First-principles data

- amorphous HfO$_{2}$ surface bearing 6.7 OH groups per nm², reaction MoO2Cl2 → MoO2Cl* + Cl* at a full inhibitor layer of acetylacetone (enol) (bound by Hacac + OH* → C5H7O2* + H2O; 3.3 per nm²), A = 1.19 nm², P = 10 Pa: transition-state theory on r2SCAN+rVV10 (remark: not checked against measurements; from a constrained structure, not a true saddle; one patch of a glass that a learned potential made; the top may be a constrained point on the way into the layer; with estimated vibrations) log10 of the attempt frequency for reaction from the adsorbed state in s⁻¹ at 400 °C 11.7, log10 of the rate constant from the adsorbed state in s⁻¹ at 400 °C 6.2
- a-Si$_{3}$N$_{4}$ with 4.3 NH$_{2}$/nm² and 4.3 NH/nm², reaction RuO4 → RuO4* (in which the surface's Si-N bond parts) at a full inhibitor layer of HCOOH (bound by HCOOH + NH2* → CHO2* + NH3; 4.3 per nm²), less one molecule per cell,, A = 1.16 nm², P = 10 Pa: transition-state theory on r2SCAN+rVV10 (remark: not checked against measurements; a higher saddle may lie on the way; from a constrained structure, not a true saddle; its edge-sharing tetrahedra may be unusually reactive; one patch of a glass that a learned potential made; the slab has a lower form; with estimated vibrations) log10 of the attempt frequency for reaction from the adsorbed state in s⁻¹ at 250 °C 12.3, log10 of the rate constant from the adsorbed state in s⁻¹ at 250 °C -11.9
- amorphous SiO$_{2}$ surface bearing 4.1 OH groups per nm², reaction [C8H11O2Si]* + Ru(tmm)(CO)3 → [C8H11O2Si]Ru(tmm)(CO)2* + CO (Ru(tmm)(CO)3 = tricarbonyl(trimethylenemethane)ruthenium) at a full inhibitor layer of trimethoxy(phenyl)silane (bound by SiPh(OMe)3 + H* → SiC8H11O2* + CH4O; 2.1 per nm²), less one molecule per cell,, A = 1.45 nm², P = 10 Pa: transition-state theory on r2SCAN+rVV10 (remark: not checked against measurements; an unconfirmed saddle; one patch of a glass that a learned potential made; the reference layer relaxed to a lower form; the slab has a lower form; with estimated vibrations) log10 of the attempt frequency for reaction from the adsorbed state in s⁻¹ at 250 °C 11.9, log10 of the rate constant from the adsorbed state in s⁻¹ at 250 °C -10.9
- bare TiN(100) surface, reaction NMe3 → C3H8N* + H* (by C-H scission, with the H going to the surface's N; NMe3 = trimethylamine), A = 1.16 nm², P = 10 Pa: transition-state theory on r2SCAN+rVV10 (remark: this method missed its lab check on sticking probabilities; with estimated vibrations) log10 of the attempt frequency for reaction from the adsorbed state in s⁻¹ at 250 °C 12.5, log10 of the rate constant from the adsorbed state in s⁻¹ at 250 °C -0.1
- amorphous InGaZnO$_{4}$ surface bearing 6.9 OH groups per nm², reaction Hf(NMe2)4 → Hf(NMe2)3* + NMe2* (Hf(NMe2)4 = tetrakis(dimethylamido)hafnium), A = 1.16 nm², P = 10 Pa: transition-state theory on r2SCAN+rVV10 (remark: this method missed its lab check on sticking probabilities; a lower, reacted state exists; crowded by its periodic images; one patch of a glass that a learned potential made; the saddle may be that of another motion; the slab has a lower form; with estimated vibrations) log10 of the attempt frequency for reaction from the adsorbed state in s⁻¹ at 250 °C 12.5, log10 of the rate constant from the adsorbed state in s⁻¹ at 250 °C 3.2
- clean (0001) facet of Ru, reaction Hf(NMe2)4 → Hf(NMe2)3* + NMe2* (Hf(NMe2)4 = tetrakis(dimethylamido)hafnium) at a full inhibitor layer of 3-hexyne (bound by hexyne → C6H9* + ½ H2; 3.2 per nm²), A = 1.57 nm², P = 10 Pa: transition-state theory on r2SCAN+rVV10 (remark: not checked against measurements; from a constrained structure, not a true saddle; with estimated vibrations) log10 of the attempt frequency for reaction from the adsorbed state in s⁻¹ at 250 °C 8.6, log10 of the rate constant from the adsorbed state in s⁻¹ at 250 °C -22.8
- bare W(110), reaction Ru(tmm)(CO)3 → C7H5O3Ru* + H* (by C-H scission; Ru(tmm)(CO)3 = tricarbonyl(trimethylenemethane)ruthenium) at a full inhibitor layer of butanal (bound by butanal → C4H7O* + ½ H2; 4.0 per nm²), 1.48 nm² cell, gas at 10 Pa: transition-state theory on r2SCAN+rVV10 (remark: not checked against measurements; an unconfirmed saddle; the inhibitors move aside, over an unknown barrier; with estimated vibrations) log10 of the attempt frequency for reaction from the adsorbed state in s⁻¹ at 250 °C 10.3, log10 of the rate constant from the adsorbed state in s⁻¹ at 250 °C -7.0
- amorphous Al2O3 with 7.2 OH per nm², reaction O-H* + AlMe2(OiPr) → O-AlMe2* + iPrOH (AlMe2(OiPr) = isopropoxodimethylaluminium) at a full inhibitor layer of aniline (bound by aniline + OH* → C6H6N* + H2O; 4.5 per nm²), 1.11 nm² cell, gas at 10 Pa: transition-state theory on r2SCAN+rVV10 (remark: not checked against measurements; a higher saddle may lie on the way; one patch of a glass that a learned potential made; the slab has a lower form; with estimated vibrations) log10 of the attempt frequency for reaction from the adsorbed state in s⁻¹ at 250 °C 10.9, log10 of the rate constant from the adsorbed state in s⁻¹ at 250 °C -16.3
- clean (111) facet of Cu, reaction Ta(NMe2)5 → C10H29N5Ta* + H* (by C-H scission; Ta(NMe2)5 = pentakis(dimethylamido)tantalum) at a full inhibitor layer of butanethiol (bound by BuSH → C4H9S* + ½ H2; 6.1 per nm²), less one molecule per cell,, A = 1.48 nm², P = 10 Pa: transition-state theory on r2SCAN+rVV10 (remark: not checked against measurements; a surface atom is drawn up, over an unknown barrier; from a constrained structure, not a true saddle; with estimated vibrations) log10 of the attempt frequency for reaction from the adsorbed state in s⁻¹ at 250 °C 14.1, log10 of the rate constant from the adsorbed state in s⁻¹ at 250 °C -20.1
- amorphous TiO2 with 4.1 OH per nm², reaction MoCl5 → MoCl4* + Cl* at a full inhibitor layer of trimethoxy(propyl)silane (bound by Si(nPr)(OMe)3 + H* → SiC5H13O2* + CH4O; 2.0 per nm²), 1.46 nm² cell, gas at 10 Pa: transition-state theory on r2SCAN+rVV10 (remark: not checked against measurements; from a constrained structure, not a true saddle; one patch of a glass that a learned potential made; the true top may be higher; with estimated vibrations) log10 of the attempt frequency for reaction from the adsorbed state in s⁻¹ at 400 °C 11.2, log10 of the rate constant from the adsorbed state in s⁻¹ at 400 °C 12.1, log10(k$_{rev}$/s⁻¹) at 400 °C 8.2, log10 of the gross forward rate per site in s⁻¹ at 400 °C, not corrected for the reverse reaction 3.9
- clean (110) facet of Mo, reaction Ru(EtCp)2 → Ru(EtCp)* + EtCp* (Ru(EtCp)2 = bis(ethylcyclopentadienyl)ruthenium), A = 1.12 nm², P = 10 Pa: transition-state theory on r2SCAN+rVV10 (remark: this method missed its lab check on sticking probabilities; a higher saddle may lie on the way; crowded by its periodic images; the adsorbed molecule has a nearly broken bond; with estimated vibrations) log10 of the attempt frequency for reaction from the adsorbed state in s⁻¹ at 250 °C 13.5, log10 of the rate constant from the adsorbed state in s⁻¹ at 250 °C 4.6
- hydroxylated monoclinic ZrO$_{2}$ ($\bar{1}$11) surface with a bridging OH density of 4.5 nm⁻², reaction O-H* + Ru(tmm)(CO)3 → O-Ru(CO)3(tmm·H)* (Ru(tmm)(CO)3 = tricarbonyl(trimethylenemethane)ruthenium) at a full inhibitor layer of acetic acid (bound by AcOH + OH* → C2H3O2* + H2O; 4.5 per nm²), less one molecule per cell,, A = 1.33 nm², P = 10 Pa: transition-state theory on r2SCAN+rVV10 (remark: not checked against measurements; with estimated vibrations) log10 of the attempt frequency for reaction from the adsorbed state in s⁻¹ at 250 °C 13.2, log10 of the rate constant from the adsorbed state in s⁻¹ at 250 °C -5.5